Computed values

With SCAN+rVV10, we obtain for Pb$_2$TiNbO$_6$ (space group P4/mmm, tetragonal) a density of states N(E) averaged over approximately E$_F$ ± 0.2 eV of 0.251 states/eV per atom.
Calculations on Ti$_2$ZnN MAX phase (+2% (0001) biaxial strain, out-of-plane dimension fixed) with HSE06 yield a density of states N(E) averaged over approximately E$_F$ ± 0.2 eV of 0.328 states/eV per atom, a ΔE vs. the undeformed cell of 13.44 meV/atom and a mean in-plane stress (negative in compression) of 7.913 GPa.
With LDA, we obtain for ZrGeSb (space group P4/nmm, tetragonal) (-1% uniaxial strain parallel to [001]) a density of states N(E) averaged over approximately E$_F$ ± 0.2 eV of 0.347 states/eV per atom, a ΔE vs. the undeformed cell of 1.217 meV/atom and a tension-positive uniaxial stress of -1.996 GPa.
With HSE06, we obtain for YNiRh (space group P$\bar{6}$m2, hexagonal) a density of states N(E) averaged over approximately E$_F$ ± 0.2 eV of 0.222 states/eV per atom, an average v$_F$ of 3.872 10⁵ m/s, a modulus of rigidity (Hill average) of 41.28 GPa, a VRH-averaged elastic modulus E of 111.2 GPa, an elastic tensor component C$_{11}$ of 216.5 GPa and an elastic tensor component C$_{12}$ of 142.3 GPa.
Calculations on CuHf$_3$N$_4$ (space group Pm$\bar{3}$m, cubic) with LDA yield a density of states N(E) averaged over approximately E$_F$ ± 0.2 eV of 0.278 states/eV per atom.
Calculations on TlGaPAs (space group R3m) with EV93 yield a density of states N(E) averaged over approximately E$_F$ ± 0.2 eV of 0.026 states/eV per atom.
With HSE06, we obtain for Pb$_2$HgSnSe$_4$ (space group P2/m, monoclinic) a density of states N(E) averaged over approximately E$_F$ ± 0.2 eV of 0.057 states/eV per atom.
With MS0, we obtain for KSrMg$_4$ (space group F$\bar{4}$3m, cubic) (remark: doubtful) a density of states N(E) averaged over approximately E$_F$ ± 0.2 eV of 0.735 states/eV per atom.
Calculations on L21 ZrPd$_2$Al with PBEsol yield a density of states N(E) averaged over approximately E$_F$ ± 0.2 eV of 0.684 states/eV per atom and an average v$_F$ of 3.960 10⁵ m/s.
With LAK, we obtain for L12 VPt$_3$ (uniaxially strained by +2% along [111], zero transverse strain) a density of states N(E) averaged over approximately E$_F$ ± 0.2 eV of 0.825 states/eV per atom, a spin polarisation near the Fermi level of 41.69 %, a largest on-site spin moment of 1.769 μB, a ΔE vs. the undeformed cell of 6.242 meV/atom and a tension-positive uniaxial stress of 6.681 GPa. In the lab, unstrained VPt3 (phase not stated) shows an ordered moment of 1 μB (for V, 1.7 K, atomically ordered).
Calculations on Zn$_2$SnPbSb$_4$ (space group I$\bar{4}$, tetragonal) (external pressure of 3 GPa) with LDA yield a density of states N(E) averaged over approximately E$_F$ ± 0.2 eV of 0.067 states/eV per atom.
Calculations on Zr$_8$MgAl (space group P4/m, tetragonal) with TM yield a density of states N(E) averaged over approximately E$_F$ ± 0.2 eV of 1.031 states/eV per atom.
Calculations on Mo$_4$VRu (space group P4/mmm, tetragonal) with LDA yield a density of states N(E) averaged over approximately E$_F$ ± 0.2 eV of 0.969 states/eV per atom.
With HSEsol, we obtain for Ti$_3$RuPd$_4$ (space group P4/mmm, tetragonal) a density of states N(E) averaged over approximately E$_F$ ± 0.2 eV of 0.351 states/eV per atom.
Calculations on WNi2 (space group P6/mmm) with rMS-RPBEl yield a density of states N(E) averaged over approximately E$_F$ ± 0.2 eV of 0.728 states/eV per atom and an average v$_F$ of 4.550 10⁵ m/s.
Calculations on Nb$_3$Pd (space group Pm$\bar{3}$n, cubic) with PBEsol yield a density of states N(E) averaged over approximately E$_F$ ± 0.2 eV of 1.236 states/eV per atom, a modulus of rigidity (Hill average) of 74.82 GPa, a VRH-averaged elastic modulus E of 199.8 GPa, an elastic tensor component C$_{11}$ of 364.4 GPa, an elastic tensor component C$_{12}$ of 120.9 GPa and an elastic tensor component C$_{44}$ of 53.42 GPa.